[PET-MAD (a learned potential)] oxygen chemisorbed on a one-atom-thick cobalt overlayer on the (111) face of nickel at +3.6 percent strain: adsorption energy of atomic oxygen at 1/4 monolayer coverage = -4.39 eV, O adsorption energy (θ = 1/4 → 1/2 ML) = -3.80 eV, incremental adsorption energy of O from 1/2 to 1 ML coverage = -2.92 eV, wavenumber of the perpendicular mode of adsorbed O at 1/4 ML = 502 cm-1